## the reaction CHCHO* → HCO* + CH* on Ru(10-15)
rev-vdW-DF2 results
remark: this method missed its lab check
activation energy from the adsorbed reactant: 0.78 eV

## reaction cyclo[C(CH2CH3)(O)CHCHCHCHCH]* → PhEt* + O* on Mo(110), PhEt: ethylbenzene
optB88-vdW//rev-vdW-DF2 results
remark: the same calculation in rev-vdW-DF2 missed its lab check
activation energy from the adsorbed reactant: 0.11 eV